We ran PBEsol+D3 on a 2D sheet of BrIS₂Sb₂ (Pmn2₁) (2-layer) and found that its valence band maximum below the vacuum level is 5.69 eV. When the (11-20) surface of MgSnSSe (R3m) (7.8 Å film) is calculated with LDA, the valence band maximum below the vacuum level is 4.88 eV.